DFT results

Lu$_3$ScV$_4$O$_{16}$ [C222, No. 21] was studied in PBE+U, where its magnetization M equals 0.00 μB/atom.

Within DFT (PBE), RuCo$_5$Cu [P$\bar{6}$m2, No. 187] is found to have a magnetization M of 1.05 μB/atom.

Within DFT (r2SCAN), barium monoferrite (BaFe$_2$S$_4$) [I4/m, No. 87] (+2.4% biaxial strain in the (001) plane, other dimensions held) is found to have a magnetization M of 0.00 μB/atom.

Fe$_7$Ge$_4$ [P$\bar{6}$m2, No. 187] was studied in DFT (r2SCAN), where its magnetization M equals 1.48 μB/atom.

Within DFT (PBEsol), a freestanding sheet of CrTe$_2$ is found to have a magnetization M of 0.00 μB/atom.

Within DFT (PBE), MnVN$_2$ [R$\bar{3}$m, No. 166] is found to have a magnetization M of 0.83 μB/atom.

cubic CuCr$_2$O$_4$ (-0.75% biaxial strain in the (111) plane) was studied in DFT (PBE), where its magnetization M equals 0.71 μB/atom. In experiments on unstrained CuCr2O4 (tetragonal spinel (c/a < 1), I41/amd), the saturation moment per atom is 0.071 μB (approximate).

Co3PdSiGe [Pm] was studied in revPBE, where its magnetization M equals 0.34 μB/atom.

Mo₃ReS₈ [P6̄m2] (+2% biaxial strain in the (0001) plane) was studied in PBE+D3(BJ), where its magnetization M equals 0.04 μB/atom.

Within revTPSS, NiAgCu$_2$ [R$\bar{3}$m, No. 166] is found to have a magnetization M of 0.05 μB/atom.

Within DFT (r2SCAN), gamma′-TiCo$_3$ (-1% biaxial strain in the (110) plane) (remark: doubtful) is found to have a magnetization M of 0.68 μB/atom.

Within DFT (PBE), Co$_2$Ni$_2$Al$_3$ [R$\bar{3}$m, No. 166] (-1.2% biaxial strain in the (0001) plane) is found to have a magnetization M of 0.36 μB/atom.